Simulation summary

Formula	Space group	Method	Result
Sc2AuIn	P4/mmm	DFT (r2SCAN)	density of states within about 0.2 eV of the Fermi level 0.677 states/eV per atom; Drude plasma energy (mean over directions) 4.320 eV; Drude plasma energy (in the basal plane) 4.095 eV; Drude plasma energy (along c) 4.737 eV; resistivity times mean free path, ρλ (mean over directions) 13.61 10⁻¹⁶ Ω m²; resistivity times mean free path, ρλ (in the basal plane) 15.39 10⁻¹⁶ Ω m²
IrPtSn4	P4/mmm	MS-B86bl	density of states within about 0.2 eV of the Fermi level 0.253 states/eV per atom